Relaxed structures from a DFT study of W on C's site at the 30° Shockley partial in C (Fd-3m)

They can include metastable forms and reference structures, such as a clean host or a free molecule. Learned potentials proposed many of the starting structures, and made any amorphous part.

The defect in the dipole's cell (C575W, charge +2), relaxed in r2SCAN:
576
Lattice="13.4648 -12.3769 0.6472 12.7765 12.3769 -0.4994 0 0 10.0687" pbc="T T T"
C 7.865 5.892 -0.154
C 10.814 3.852 -0.054
C 7.862 4.339 -0.147
C 16.619 4.389 -0.083
C 16.61 5.92 -0.09
C 9.335 6.423 -0.097
C 18.054 6.438 -0.132
C 9.353 7.979 -0.073
C 9.402 1.782 -0.023
C 13.773 1.805 0.004
C 10.848 2.311 -0.018
C 15.208 2.327 -0.021
C 15.18 3.866 -0.05
C 12.268 4.37 -0.044
C 12.259 5.911 -0.049
C 13.713 6.425 -0.047
C 13.724 7.965 -0.029
C 10.832 8.489 -0.026
C 15.173 8.475 -0.041
C 10.894 10.036 0.04
C 15.198 10.014 -0.002
C 8.115 -0.291 0.132
C 9.507 0.239 0.074
C 12.352 10.552 0.052
C 8.14 -1.851 0.204
C 18.373 -4.37 0.311
C 6.735 -3.937 0.31
C 6.734 -2.452 0.302
C 5.28 -4.424 0.372
C 19.855 -3.848 0.397
C 19.874 -2.267 0.359
C 3.854 -1.857 0.47
C 21.402 -1.754 0.63
C 3.886 -0.28 0.563
C 2.506 0.254 0.628
C 2.629 1.817 0.745
C 25.89 -0.255 0.775
C 24.475 0.281 0.814
C 4.129 2.316 0.807
C 21.516 -0.199 0.88
C 4.158 3.861 0.866
C 21.67 2.406 0.995
C 21.682 3.925 1.008
C 5.642 4.353 0.982
C 20.233 1.916 1.107
C 8.609 3.836 1.146
C 18.787 4.419 1.103
C 18.782 5.938 1.102
C 7.122 6.436 1.056
C 6.026 -0.435 1.202
C 7.182 1.743 1.157
C 15.947 1.817 1.235
C 8.639 2.291 1.191
C 17.374 2.348 1.187
C 13.003 3.858 1.222
C 17.35 3.886 1.16
C 10.072 4.364 1.184
C 14.448 4.376 1.21
C 10.066 5.912 1.177
C 14.439 5.913 1.205
C 11.53 6.426 1.207
C 15.885 6.428 1.183
C 11.545 7.97 1.229
C 15.891 7.959 1.195
C 13.008 8.483 1.243
C 14.573 -0.251 1.319
C 18.896 -0.201 1.291
C 11.654 0.255 1.328
C 16.005 0.273 1.288
C 11.592 1.798 1.263
C 13.034 2.318 1.253
C 13.049 10.027 1.29
C 14.501 10.541 1.287
C 11.756 -10.528 1.391
C 13.21 -10.019 1.39
C 13.239 -8.478 1.431
C 14.7 -7.971 1.447
C 11.783 -4.37 1.447
C 13.228 -3.855 1.435
C 13.193 -2.314 1.398
C 10.284 -1.812 1.413
C 14.634 -1.795 1.385
C 10.225 -0.269 1.357
C 7.346 0.203 1.351
C 10.351 -7.948 1.47
C 10.352 -6.418 1.479
C 14.708 -6.428 1.464
C 11.798 -5.907 1.458
C 16.171 -5.919 1.494
C 16.16 -4.371 1.48
C 8.884 -3.877 1.493
C 17.623 -3.85 1.52
C 8.858 -2.341 1.461
C 17.594 -2.3 1.457
C 6.009 -1.906 1.55
C 19.055 -1.747 1.488
C 20.218 0.443 1.457
C 19.116 -6.458 1.625
C 7.455 -5.929 1.557
C 7.449 -4.411 1.554
C 20.598 -4.371 1.7
C 4.558 -3.912 1.657
C 4.574 -2.39 1.673
C 22.082 -3.866 1.813
C 4.738 0.214 1.796
C 22.124 -2.316 1.879
C 23.628 -1.811 1.941
C 1.788 -0.267 1.87
C 0.371 0.265 1.907
C 23.746 -0.244 2.051
C 22.362 0.29 2.111
C 4.864 1.765 2.061
C 22.392 1.869 2.199
C 6.385 2.245 2.306
C 6.383 3.82 2.29
C 19.502 3.947 2.347
C 20.958 4.435 2.288
C 7.857 5.915 2.349
C 18.093 1.862 2.442
C 19.503 2.461 2.352
C 7.858 4.35 2.363
C 16.62 4.391 2.432
C 16.611 5.921 2.426
C 9.328 6.431 2.417
C 18.057 6.438 2.385
C 9.342 7.986 2.438
C 18.114 0.301 2.505
C 9.393 1.781 2.496
C 13.774 1.806 2.519
C 10.844 2.309 2.5
C 15.209 2.328 2.493
C 10.812 3.852 2.463
C 15.181 3.867 2.465
C 12.267 4.37 2.473
C 12.258 5.911 2.468
C 13.713 6.426 2.47
C 13.725 7.966 2.487
C 10.819 8.492 2.489
C 15.178 8.477 2.475
C 10.861 10.037 2.542
C 15.211 10.018 2.512
C 13.915 -10.544 2.635
C 12.452 -1.8 2.645
C 12.399 -0.256 2.592
C 16.721 -0.233 2.568
C 9.467 0.241 2.605
C 13.831 0.263 2.569
C 12.333 10.552 2.564
C 11.051 -10.004 2.675
C 15.387 -10.032 2.658
C 11.07 -8.466 2.709
C 15.421 -8.49 2.706
C 12.52 -7.959 2.699
C 12.524 -6.421 2.712
C 9.626 -5.911 2.749
C 13.978 -5.911 2.715
C 9.614 -4.381 2.739
C 13.963 -4.369 2.703
C 11.052 -3.86 2.705
C 15.415 -3.854 2.712
C 11.02 -2.321 2.672
C 15.375 -2.311 2.665
C 8.117 -1.832 2.726
C 16.821 -1.781 2.662
C 8.023 -0.299 2.66
C 16.896 -7.989 2.756
C 8.182 -6.428 2.792
C 16.905 -6.437 2.773
C 18.377 -5.927 2.841
C 18.373 -4.362 2.819
C 6.716 -3.894 2.831
C 6.701 -2.35 2.823
C 5.277 -4.415 2.89
C 19.85 -3.831 2.894
C 19.857 -2.259 2.856
C 3.889 -1.856 2.985
C 21.398 -1.768 3.119
C 3.991 -0.299 3.067
C 2.554 0.249 3.127
C 20.266 0.442 3.163
C 25.873 -0.256 3.298
C 21.581 -0.212 3.325
C 24.454 0.277 3.335
C 2.64 1.813 3.255
C 4.134 2.309 3.318
C 4.161 3.859 3.378
C 20.255 1.914 3.53
C 21.677 2.408 3.488
C 21.685 3.926 3.517
C 5.642 4.353 3.495
C 18.786 4.422 3.629
C 18.781 5.94 3.626
C 7.115 6.441 3.568
C 18.952 -0.179 3.732
C 7.16 1.736 3.682
C 8.631 2.286 3.707
C 17.366 2.363 3.703
C 8.604 3.836 3.659
C 13.003 3.858 3.739
C 17.346 3.893 3.68
C 10.069 4.363 3.699
C 14.448 4.376 3.727
C 10.064 5.912 3.69
C 14.438 5.912 3.721
C 11.528 6.426 3.722
C 15.884 6.427 3.7
C 11.543 7.971 3.741
C 15.889 7.957 3.714
C 14.562 -0.248 3.841
C 11.658 0.255 3.836
C 15.986 0.279 3.809
C 11.593 1.798 3.778
C 15.94 1.824 3.755
C 13.034 2.318 3.769
C 13.006 8.483 3.757
C 13.044 10.027 3.798
C 14.501 10.541 3.797
C 11.749 -10.532 3.909
C 13.206 -10.02 3.908
C 13.237 -8.478 3.948
C 13.186 -2.313 3.913
C 10.286 -1.812 3.925
C 14.62 -1.794 3.898
C 10.232 -0.268 3.864
C 7.269 0.202 3.935
C 14.699 -7.971 3.964
C 10.351 -7.948 3.985
C 10.352 -6.418 3.995
C 14.706 -6.427 3.98
C 11.797 -5.907 3.975
C 16.169 -5.918 4.009
C 11.783 -4.37 3.964
C 16.155 -4.368 3.993
C 8.885 -3.877 4.004
C 13.226 -3.855 3.951
C 17.616 -3.844 4.026
C 8.86 -2.341 3.973
C 17.575 -2.288 3.961
C 19.039 -1.716 3.952
C 19.112 -6.457 4.136
C 7.455 -5.928 4.066
C 7.449 -4.411 4.061
C 20.589 -4.363 4.206
C 4.554 -3.916 4.179
C 4.564 -2.397 4.209
C 5.984 -1.903 4.16
C 22.072 -3.862 4.333
C 22.11 -2.311 4.386
C 1.798 -0.268 4.373
C 4.658 0.22 4.378
C 0.38 0.264 4.41
C 23.611 -1.805 4.457
C 5.97 -0.432 4.525
C 23.698 -0.238 4.581
C 22.26 0.314 4.631
C 4.842 1.773 4.589
C 22.357 1.87 4.714
C 6.377 2.255 4.825
C 6.379 3.819 4.805
C 20.96 4.427 4.803
C 18.103 1.866 4.942
C 19.534 2.365 4.863
C 19.521 3.907 4.86
C 7.857 4.344 4.877
C 7.858 5.904 4.859
C 16.61 5.92 4.944
C 9.33 6.425 4.932
C 18.054 6.438 4.902
C 9.349 7.979 4.948
C 18.177 0.357 4.987
C 9.402 1.783 5.01
C 13.771 1.807 5.038
C 10.847 2.311 5.016
C 15.206 2.33 5.012
C 10.814 3.853 4.979
C 15.178 3.868 4.984
C 12.267 4.37 4.99
C 16.618 4.392 4.95
C 12.258 5.912 4.984
C 13.712 6.425 4.986
C 13.722 7.965 5.003
C 10.825 8.491 5.002
C 15.172 8.475 4.992
C 15.197 10.013 5.03
C 13.918 -10.545 5.147
C 12.392 -0.257 5.112
C 16.74 -0.222 5.064
C 9.507 0.239 5.108
C 13.823 0.263 5.088
C 10.872 10.037 5.05
C 12.343 10.554 5.074
C 11.038 -10.008 5.191
C 15.389 -10.035 5.171
C 11.064 -8.468 5.225
C 15.421 -8.492 5.221
C 12.517 -7.962 5.216
C 12.523 -6.422 5.229
C 13.976 -5.912 5.232
C 13.96 -4.37 5.22
C 11.051 -3.859 5.223
C 15.41 -3.854 5.226
C 11.017 -2.32 5.19
C 15.355 -2.307 5.17
C 8.14 -1.85 5.238
C 12.45 -1.8 5.164
C 16.781 -1.776 5.155
C 8.115 -0.291 5.166
C 16.895 -7.994 5.27
C 8.18 -6.427 5.308
C 16.901 -6.442 5.287
C 9.625 -5.911 5.266
C 9.612 -4.38 5.256
C 18.352 -4.37 5.331
C 6.735 -3.937 5.344
C 6.734 -2.451 5.336
C 19.775 -2.228 5.319
C 18.37 -5.936 5.354
C 5.28 -4.424 5.407
C 19.809 -3.837 5.39
C 3.853 -1.857 5.504
C 21.413 -1.724 5.644
C 3.886 -0.28 5.596
C 2.505 0.253 5.66
C 25.886 -0.255 5.802
C 24.471 0.281 5.837
C 2.627 1.815 5.778
C 4.127 2.313 5.839
C 21.519 -0.186 5.908
C 4.154 3.855 5.898
C 21.669 2.406 6.021
C 21.681 3.926 6.038
C 5.638 4.343 6.012
C 20.231 1.921 6.139
C 18.786 4.421 6.138
C 18.782 5.939 6.137
C 7.12 6.395 6.082
C 6.026 -0.435 6.235
C 7.182 1.743 6.19
C 8.639 2.291 6.222
C 17.369 2.358 6.221
C 8.609 3.837 6.176
C 17.348 3.89 6.197
C 10.072 4.363 6.216
C 14.448 4.376 6.245
C 10.066 5.911 6.209
C 14.438 5.913 6.239
C 11.53 6.426 6.239
C 15.885 6.428 6.218
C 15.89 7.959 6.229
C 18.822 -1.595 6.321
C 18.836 -0.118 6.264
C 15.995 0.281 6.322
C 11.592 1.798 6.298
C 15.942 1.823 6.271
C 13.034 2.318 6.288
C 13.002 3.858 6.257
C 11.546 7.972 6.261
C 13.008 8.484 6.274
C 13.045 10.028 6.319
C 14.499 10.541 6.317
C 11.754 -10.529 6.419
C 13.209 -10.021 6.422
C 13.189 -2.313 6.433
C 10.284 -1.811 6.448
C 14.626 -1.793 6.418
C 10.225 -0.269 6.391
C 14.567 -0.248 6.355
C 7.346 0.203 6.385
C 11.655 0.255 6.363
C 13.238 -8.479 6.463
C 14.698 -7.974 6.48
C 10.35 -7.949 6.503
C 10.351 -6.418 6.512
C 14.704 -6.43 6.496
C 11.798 -5.907 6.492
C 16.165 -5.926 6.526
C 11.783 -4.37 6.481
C 16.15 -4.373 6.512
C 8.884 -3.877 6.527
C 13.227 -3.855 6.469
C 17.607 -3.854 6.542
C 8.859 -2.341 6.496
C 17.504 -2.281 6.451
C 20.211 0.444 6.476
C 7.455 -5.928 6.591
C 7.449 -4.41 6.588
C 6.009 -1.906 6.584
C 19.103 -6.474 6.654
C 20.595 -4.424 6.73
C 4.558 -3.912 6.691
C 4.574 -2.39 6.707
C 4.737 0.213 6.83
C 22.114 -3.884 6.858
C 22.193 -2.313 6.9
C 1.787 -0.268 6.902
C 0.37 0.265 6.939
C 23.667 -1.793 6.976
C 23.76 -0.229 7.083
C 22.384 0.325 7.14
C 4.863 1.763 7.095
C 22.399 1.885 7.226
C 6.384 2.242 7.34
C 6.383 3.814 7.325
C 20.959 4.435 7.322
C 19.504 2.462 7.388
C 19.502 3.948 7.382
C 7.861 4.34 7.397
C 7.864 5.896 7.391
C 18.057 6.438 7.42
W 20.121 -2.376 7.501
C 18.108 0.316 7.54
C 9.393 1.781 7.531
C 18.091 1.869 7.481
C 10.844 2.309 7.535
C 15.21 2.328 7.531
C 10.813 3.851 7.497
C 15.181 3.867 7.502
C 12.267 4.37 7.507
C 16.621 4.39 7.469
C 12.259 5.911 7.502
C 16.611 5.92 7.462
C 9.335 6.422 7.454
C 13.714 6.426 7.504
C 9.359 7.978 7.484
C 13.725 7.967 7.521
C 10.832 8.492 7.526
C 15.178 8.478 7.509
C 15.21 10.018 7.546
C 12.4 -0.256 7.629
C 16.717 -0.228 7.606
C 9.467 0.241 7.639
C 13.832 0.263 7.607
C 13.775 1.806 7.556
C 10.883 10.04 7.588
C 12.345 10.554 7.599
C 13.913 -10.546 7.668
C 11.056 -9.997 7.706
C 15.383 -10.037 7.691
C 11.072 -8.462 7.742
C 15.416 -8.498 7.74
C 12.521 -7.958 7.733
C 12.525 -6.42 7.746
C 13.977 -5.911 7.75
C 13.962 -4.37 7.739
C 11.053 -3.86 7.74
C 15.413 -3.855 7.75
C 11.021 -2.321 7.708
C 15.369 -2.31 7.705
C 12.454 -1.8 7.682
C 16.805 -1.777 7.7
C 8.023 -0.299 7.694
C 16.886 -8.004 7.79
C 16.887 -6.464 7.807
C 8.182 -6.428 7.826
C 9.626 -5.91 7.784
C 9.615 -4.381 7.773
C 8.118 -1.832 7.76
C 18.344 -5.98 7.876
C 5.277 -4.415 7.925
C 18.325 -4.441 7.872
C 6.716 -3.894 7.866
C 6.701 -2.35 7.857
C 19.8 -4.137 8.03
C 3.888 -1.856 8.018
C 3.991 -0.3 8.101
C 2.553 0.248 8.161
C 20.284 0.439 8.202
C 21.659 -1.614 8.316
C 25.88 -0.254 8.334
C 2.639 1.81 8.29
C 21.655 -0.133 8.396
C 24.464 0.284 8.374
C 4.132 2.305 8.353
C 4.158 3.851 8.415
C 21.683 2.413 8.526
C 5.641 4.341 8.535
C 20.259 1.915 8.564
C 21.687 3.929 8.553
C 7.135 6.391 8.634
C 7.16 1.735 8.718
C 8.632 2.285 8.743
C 17.371 2.352 8.748
C 8.606 3.832 8.698
C 17.349 3.887 8.721
C 10.071 4.36 8.735
C 18.787 4.42 8.666
C 10.067 5.908 8.729
C 18.782 5.938 8.661
C 15.884 6.426 8.735
C 15.889 7.957 8.748
C 18.973 -0.198 8.76
C 11.594 1.798 8.813
C 15.944 1.819 8.795
C 13.035 2.318 8.804
C 13.003 3.858 8.774
C 14.448 4.375 8.762
C 14.438 5.912 8.756
C 11.531 6.425 8.757
C 11.549 7.97 8.781
C 13.01 8.483 8.793
C 13.05 10.027 8.838
C 14.504 10.541 8.833
C 11.751 -10.526 8.945
C 13.207 -10.019 8.944
C 14.631 -1.795 8.942
C 10.232 -0.268 8.899
C 14.569 -0.25 8.881
C 11.659 0.255 8.872
C 15.996 0.274 8.853
C 13.237 -8.478 8.983
C 14.697 -7.973 8.999
C 10.354 -7.946 9.02
C 10.353 -6.417 9.03
C 14.704 -6.43 9.016
C 11.799 -5.906 9.01
C 16.165 -5.926 9.047
C 11.784 -4.37 8.999
C 16.152 -4.375 9.035
C 8.885 -3.877 9.039
C 13.228 -3.855 8.988
C 8.861 -2.341 9.007
C 13.192 -2.314 8.953
C 17.59 -2.307 9.002
C 10.286 -1.812 8.96
C 7.269 0.201 8.97
C 7.455 -5.929 9.101
C 7.449 -4.411 9.095
C 17.614 -3.864 9.078
C 19.053 -1.749 9.06
C 19.11 -6.481 9.183
C 4.554 -3.916 9.213
C 4.563 -2.397 9.243
C 5.983 -1.903 9.194
C 20.609 -4.439 9.298
C 22.098 -3.872 9.374
C 1.8 -0.268 9.409
C 4.658 0.22 9.414
C 0.382 0.265 9.448
C 22.205 -2.296 9.492
C 23.667 -1.804 9.531
C 5.97 -0.432 9.559
C 23.72 -0.229 9.632
C 4.842 1.772 9.625
C 22.287 0.349 9.696
C 22.368 1.886 9.762
C 6.381 3.817 9.846
C 20.961 4.425 9.84
C 6.378 2.253 9.863
C 19.538 2.357 9.902
C 19.522 3.903 9.895
C 18.119 1.838 9.991
C 12.394 -0.257 10.147
C 16.766 -0.242 10.108
C 13.826 0.262 10.124
C 18.212 0.301 10.053
C 13.919 -10.544 10.183
C 11.044 -10 10.231
C 15.389 -10.035 10.207
C 11.018 -2.32 10.225
C 15.382 -2.311 10.22
C 12.452 -1.8 10.2
C 16.834 -1.787 10.219
C 11.068 -8.464 10.262
C 15.422 -8.492 10.257
C 12.52 -7.959 10.252
C 16.896 -7.994 10.307
C 8.18 -6.428 10.343
C 12.524 -6.421 10.265
C 16.904 -6.442 10.326
C 9.625 -5.911 10.301
C 13.977 -5.911 10.268
C 9.612 -4.38 10.291
C 13.963 -4.369 10.257
C 11.051 -3.859 10.258
C 15.416 -3.856 10.268
C 18.377 -5.936 10.397
